DFT results

[B1WC] monoclinic Ga5Al3Sb6As2 (space group Cm, monoclinic): theoretical E_gap = 1.16 eV
[HSEsol] Mn2FeSi (space group F-43m) (remark: doubtful): theoretical E_gap = 0.00 eV
[LDA] orthorhombic Ta2Zn (space group Fmmm, orthorhombic), -1% axial strain in the [010] direction: theoretical E_gap = 0.00 eV
[PBEsol] K2MnI6 (space group Fm-3m): theoretical E_gap = 0.00 eV